Task: estimate the r²SCAN result for HfZr2Zn3 (I4/mmm).
Answer: unit-cell edge length a 4.676 Å, lattice parameter c 19.87 Å, calculated density 8.516 g/cc and average distance from each atom to its closest neighbor 2.851 Å

Task: estimate the PET-OMat-S (machine-learned potential) result for La2NiSi3 (P-62m) (remark: without LO-TO splitting).
Answer: ω_max(Γ) 422 cm-1